crystal & space group & functional & result \\
\hline
InTiN$_2$ & P3 & r2SCAN & cell volume per atom 12.8 Å³ per atom \\
KSbSeS & P2$_1$/m & HSE06 & calculated lowest direct bandgap 0.64 eV; calculated band gap with SOC 0.56 eV \\